- Lu2SeS2 (space group C2/c): r2SCAN meta-GGA r2SCAN high-frequency relative permittivity 6.12
- MoO3·H2O (space group P-1): r2SCAN meta-GGA net spin moment 0.00 Bohr magnetons per atom
- V₂FeN₃ (space group P6̄m2, No. 187), (0001)-oriented surface: r2SCAN meta-GGA surface energy 2.19 J m⁻²
- Au₂Pt₂Ru (space group R3̄m, No. 166): r2SCAN meta-GGA incompressibility 212 GPa
- AlTc₂Si (space group Fm3̄m, No. 225): r2SCAN meta-GGA incompressibility 242 GPa
- Sr8Ti7O20(O2)2 (space group Aea2): r2SCAN+U calculated direct gap Eg^dir 1.89 eV
- Pd₃Th₃Sb₄ (space group I4̄3d, No. 220), (1 0 0)-oriented surface: r2SCAN meta-GGA (remark: may be polar) surface energy 1.32 J m⁻²
- calcium orthovanadate (space group C2/m, No. 12): r2SCAN (on a learned potential's structures, which DFT didn't relax again where its forces were small, with any size correction from that potential's own relaxations) (remark: here with no correction for the supercell's size) Em (Cu_i, lowest-barrier path) 0.52 eV
- PbSn2Te4 (space group R-3m): r2SCAN+rVV10 incompressibility 38 GPa
- V2PtC (space group P63/mmc): r2SCAN meta-GGA mean atomic volume 11.7 Å^3/atom
- MoY₆LaSi₈O₂₈ (space group P1, No. 1): r2SCAN meta-GGA (remark: the magnetic order is undecided) largest local moment 1.73 Bohr magnetons, μ_0M_s 0.06 T, energetic preference for ferromagnetism over the lowest-lying alternative ordering 0.0 meV per magnetic atom
- Bi₃Pd (space group Im3̄, No. 204), (1 0 0)-oriented surface: r2SCAN meta-GGA surface energy 0.48 J m⁻²
- Ca₄Ni₃CrP₈O₂₈ (space group P1, No. 1): r2SCAN+U ΔHf -2.63 eV/atom
- AlMgAgS₃ (space group Cc, No. 9): r2SCAN+rVV10 mean atomic volume 21.6 Å^3/atom
- InNiSc (space group Pmma, No. 51), (3 1 1)-oriented surface, spin-restricted: r2SCAN meta-GGA work function Φ 4.02 eV
- InMn₂SbO₆ (space group P1, No. 1): r2SCAN+U modulus of elasticity in shear 57 GPa, elastic modulus 150 GPa